Calculated properties

aqueous equilibrium [TeCl(OH)3(H2O)2] + Cl⁻ + H⁺ ⇌ [TeCl2(OH)2(H2O)] + 2 H2O; ωB97M-V/SMD//B3LYP-D4 with 12 explicit outer waters (remark: not checked against measurements, and ωB97M-V/SMD's mean absolute error on binding constants is 1.8 log units); decadic logarithm of K_eq at 25 °C: -3.4; standard free energy of reaction (ΔG°_r, 25 °C): 19.4 kJ mol⁻¹